compound, space group, system, theory, remark, result
baddeleyite-type HfO₂, -, "Y_Hf-V_O associate, charge +1, on the O site with 3 Hf at 2.04 to 2.14 Å, atom: Hf with 6 O at 2.02 to 2.15 Å, 2.3 Å from the defect", PBEsol ΔSCF on r2SCAN geometries, "such values missed their lab check, which had only other elements; the frozen core may make Hf's shifts 10 to 20% too large", Hf 4f core-level shift relative to the perfect crystal 0.41 eV
"tetragonal SrTiO₃(001) with TiO₂ termination, initially bare, after uptake of 9.9 HCl/nm²", -, "removal of one surface atom as TiCl4(g), in-plane supercell area: 1.21 nm2", rev-vdW-DF2//r2SCAN+rVV10, "not checked against measurements; a rebuilt layer, which a real surface needn't reach; an upper bound", "removal energy of the most easily removed site found, with surface species providing any ligands 3.21 eV"
α-Al₂O₃, R-3c, "Zn_Al-V_Al associate, lowest formation energy configuration for each q", HSE06, the supercell may bias an open shell's anisotropy; not checked against measurements, "change in defect formation energy at -1.5% volumetric strain under hydrostatic deformation, charge state -2, Fermi level at the VBM 237 meV; change in defect formation energy at +1.5% volumetric strain under hydrostatic deformation, charge state -2, Fermi level at the VBM -252 meV; strain-induced shift in formation energy under -2% in-plane biaxial strain on (001), q = -2, EF = E_VBM 267 meV; strain-induced shift in formation energy under +2% in-plane biaxial strain on (001), q = -2, EF = E_VBM -866 meV; ΔE_form (-1% strain, uniaxial stress ∥ [100], q = -2, EF at VBM, most stable orientation) 28 meV; ΔE_form (+1% strain, uniaxial stress ∥ [100], q = -2, EF at VBM, most stable orientation) -163 meV"
unsupported 6-cation-layer (001) slab cleaved from ferroelectric o-ZrO₂ (Pca21), -, "polar axis c, with 2 × (O added as a peroxide) on each face per 27 Å² cell, faces named by its polarization as cut", one-shot HSE06 on r2SCAN+rVV10 orbitals and geometries, "not checked against measurements; the film left that phase as it relaxed, and what it became depends on the search; rough, as the bare film leaves this phase", chemisorption energy per O from O₂ as a peroxo species on the bare film (negative when favoured) 0.429 eV
splitting of SiF₃CH₃* into co-products CH₃* and SiF₃* on the (111) face of platinum, -, -, optB88-vdW//rev-vdW-DF2, the same calculation in rev-vdW-DF2 missed its lab check, "ETS − EIS, with the adsorbed reactant as initial state 1.30 eV; transition-state energy referenced to the vapour-phase reactant 0.89 eV"
amorphous 2:1:1 indium-gallium-zinc oxide, -, "O atom (bonded to 1 In, 1 Ga and 1 Zn; 3.76 Å from the defect) at an O vacancy (charge +2; the missing O was bonded to 2 In, 1 Ga and 1 Zn; nearest metals In at 2.1 Å, Ga at 2.4 Å, In at 2.7 Å, Zn at 2.7 Å and In at 3.5 Å)", r2SCAN, such values missed their lab check; a learned potential made the glass, electric quadrupole coupling constant C_Q of the O-17 nucleus 4.90 MHz; η (EFG) 0.23
the gas-phase abstraction Ta(CH3)3Cl2 + CF3 → Ta(CH2)(CH3)2Cl2 + CHF3, -, -, PW6B95-D3(BJ)//ωB97X-D3(BJ), the same calculation in ωB97M-V missed its lab check on transition metals' reaction enthalpies, 298 K reaction enthalpy -34.3 kJ/mol
the aqueous cleavage of the Ta-N bond of TaO(OH)2-NHTaO(OH)2 (a cluster model of the oxidised surface of a nitride of Ta) by acid hydrolysis with H3O⁺, -, "3 further explicit waters, etchant at 1 mol/L, hydrolysis", r2SCAN-D4/SMD//B3LYP-D4, "this method missed its lab check; the change with temperature is unreliable; the metal has fewer neighbors than in many solids, so may react far more easily than its film; the metal may hold too few waters; ωB97M-V's barriers on metals are below measured ones; forms with a further bridge, which can be much lower, were left out", common logarithm of the transition-state theory (TST) rate per bond per second in 1 molar etchant at 80 °C 6.5; common logarithm of the transition-state theory (TST) rate per bond per second in 1 molar etchant at 160 °C 7.5
Si dangling bond (backed by two Si and one Ge) with added NH2 near the interface of HfO2/SiO2 on Si0.75Ge0.25(001) strained to Si, -, "0.5 Å from interface 1 into the Si₀.₇₅Ge₀.₂₅, whose upper (001) face abuts SiO₂", HISS, "one site in one model; the site was built around H, so may be tight; a lower structure may be missing; its depth differs with its charge; not checked against measurements", "EB vs. free NH₂ radical, positive if bound, constant charge 0 3.95 eV; Eb(NH₂) relative to the isolated NH₂ radical, Eb > 0 if bound, EF = EV of Si₀.₇₅Ge₀.₂₅ 3.95 eV; binding energy of NH₂ relative to the free radical (positive = bound), Fermi energy at the Si₀.₇₅Ge₀.₂₅ gap centre 3.95 eV; NH₂ dissociation energy to the free NH₂ radical, Fermi level at the conduction-band edge of Si₀.₇₅Ge₀.₂₅ 3.67 eV"
(110) surface of germanium with every outermost atom terminated by a single hydrogen atom, -, "etch step (*Ge)(*GeH)GeF2 + HF(g) + H2O(g) → (*GeH)GeF3 + *GeH + H2O(g) (HF breaking the Ge-Ge back bond, with H2O as the proton's relay; once the site has reacted with 1 HF), lateral cell size: 1.36 nm²", r2SCAN+rVV10, -, ΔZPE for co-adsorption of both molecules prior to reaction 0.17 eV
GaAs, -, "As_Ga-Ga_As associate, charge +1, spin 1/2, about Cs symmetry, nucleus: Ga with 3 As at 2.43 to 2.48 Å and 1 Ga at 2.49 Å, 2.49 Å from the atom with the most spin, mean of 2 alike", HSE06, probably depends on the cell's size; sensitive to the k-mesh, net spin within the atom's Voronoi cell 0.124 electrons; net s-electron spin within the atom's projector augmented-wave sphere 0.015 electrons; Np↑ − Np↓ in the atom's PAW sphere 0.095 electrons; atomic d spin population ρd (PAW sphere) 0.009 electrons
amorphous 1:3:6 indium-gallium-zinc oxide, -, "Ga atom (bonded to 4 O at 1.83 to 1.89 Å), quenched structure 7, no defects", r2SCAN, such values missed their lab check; a learned potential made the glass, ⁷¹Ga quadrupole coupling C_Q (eQV_zz/h) 8.5 MHz; η (EFG) 0.84
"cubic SrTiO₃:La (Pm-3m) with La_Sr on 3.7% of Sr sites, 6.2×10²⁰ cm⁻³", -, "periodic array of neutral dopants, at the undoped r2SCAN lattice, site symmetry m-3m", r2SCAN, not checked against measurements; forms that distort the whole host were lower, mean La nearest-neighbour bond length 2.713 angstrom; distance of La from the ideal lattice position 0.00 angstrom; average first-nearest-neighbor (1NN) distance at the host site prior to substitution 2.762 angstrom
gas-phase silyl group transfer between Ti(CH₃)Cl₃ and Si₂Cl₆ producing Ti(SiCl₃)(CH₃)Cl₂ and SiCl₄, -, -, ωB97M-V//ωB97X-D3(BJ), not checked against measurements, ΔH‡(298 K) relative to separated reactants on the singlet surface 205.5 kJ/mol
phosphorus occupying an indium lattice site near the interface of Al₂O₃ on In-terminated InP(001), -, "0.9 Å into the InP from interface 1, the upper cation-terminated (001) face of InP against Al2O3, at a site bonded to 2 O + 2 P, Fermi level at the VBM of InP, against black P and tetragonal In", r2SCAN, one site in one model; includes a wider rearrangement of the stack; not checked against measurements, formation energy of the 0 charge state 0.82 eV; formation energy of the -2 charge state 3.85 eV
amorphous InGaZnO₄ with a surface OH density of 6.9 nm⁻², -, "reaction O-H* + InCp → O-In* + CpH (first ligand exchange), computational cell spanning 1.16 nm^2", r2SCAN+rVV10, not checked against measurements; a ligand has slipped in that state; one patch of a glass that a learned potential made, E(pre-reaction complex) − E(surface) − E(gas-phase reactant) -1.06 eV
H interstitial near the amorphous HfO₂/amorphous Al₂O₃ interface, -, "on the a-HfO₂ side, 2.7 Å from interface 1, bonds: 1 O at charge +1, 2 Hf at charge -1", TASK, "one site in one model; includes a wider rearrangement of the stack; the H stays a proton, with its electrons on the stack's own atoms; its depth differs with its charge; the same calculation in HSE06 missed its lab check", "effective electron correlation energy, U_eff, of the defect in charge state 0 -3.38 eV"
elementary step cyclo[CH₂CH₂CH₂CH₂CHCH]* → cyclo[CH₂CH₂CH₂CHCHCH]* + H* on the Ir(100) surface, -, -, optB88-vdW//rev-vdW-DF2, the same calculation in rev-vdW-DF2 missed its lab check, "ETS − EIS, with the adsorbed reactant as initial state 0.32 eV; transition-state energy referenced to the vapour-phase reactant -1.42 eV"
"elementary step SiH₃Cl(ads) → SiH₂Cl(ads) + H(ads) on CO-precovered (5.7 nm⁻²) δ-Ni₂Si(100) with Ni termination, indexed in the b < a < c setting", -, periodic surface cell of 1.05 square nanometres, r2SCAN+rVV10//rev-vdW-DF2, "the same calculation in rev-vdW-DF2 missed its lab check on clean surfaces' barriers; the layer rearranges into a higher form than its reference, and a lower one may exist", "reverse reaction barrier with respect to separately adsorbed products 0.11 eV; transition-state energy referenced to the vapour-phase reactant -1.61 eV; ETS(covered) − ETS(clean), both relative to the gas phase 0.47 eV"
bixbyite In2O3, Ia-3, "Mg on In's site next to Zn on In's site, charge 0, on the In site with 6 O at 2.13 to 2.23 Å, atom: Zn with 5 O at 1.99 to 2.20 Å, part of the defect", HSE06 ΔSCF on r2SCAN geometries, "such values missed their lab check, which had only other elements", Zn 2p core-level binding energy shift relative to substitutional Zn on the In site in charge state -1 0.42 eV
a-GaZnO (Ga:Zn = 5:1), -, "O atom (neighbours Ga at 1.86 Å (which has 5 O), Ga at 1.87 Å (5 O), Ga at 2.06 Å (5 O), Zn at 2.43 Å (5 O)), quenched structure 5, no defects", r2SCAN, not checked against measurements; a learned potential made the glass, initial-state O 1s core-level binding energy shift relative to the O average in the defect-free film -0.12 eV
a-SiO₂ with a surface fluorine concentration of 4.1 at./nm², -, "etch step (*O)3SiF + HCl(g) → (*O)2SiClF + *OH (HCl breaking the Si-O back bond), attack on the 1.64 Å bond of the Si with pre-reaction bonds to F (1.56 Å) and O (1.61, 1.62, 1.64 Å), in a cell of 1.45 nm²", rev-vdW-DF2//r2SCAN+rVV10, "r2SCAN+rVV10 missed its lab check on barriers; one patch of a glass that a learned potential made; one site of one small amorphous model; the surface is metastable, as it has a lower form", activation energy from the adsorbed state 1.42 eV; saddle-point energy relative to the separated-reactant asymptote 1.15 eV; reverse barrier height 1.84 eV; overall forward barrier (maximum energy rise between any two states in reaction order) 1.42 eV
additional O atom in a-Ta₅₀Si₂₀N₃₀, -, "one supercell, rate-limiting saddle of the lowest-barrier percolating path, Si at 1.75 Å and Ta at 2.05, 2.19 and 2.21 Å nearby, without ZPE", r2SCAN, "not checked against measurements; a most stable site has a host atom moved to another place, and a lower one may have been missed; for H in metallic glasses such barriers are mostly above the measured ones; a learned potential made the glass", energy barrier to diffusion E_diff 2.74 eV
Na impurity at the coincidence-matched Cu(111)/Ta(110) (bcc) heterointerface, -, "area per solute 0.78 nm², surface cell ratio 14:10, relative rotation 10.2°, residual Ta strain 3.1% / -2.7%", PBEsol, "not checked against measurements; an idealized interface, with no sites tried inside the Ta", "impurity segregation energy from substitutional solution in bulk copper, energetically most favourable site (negative if bound) -0.25 eV"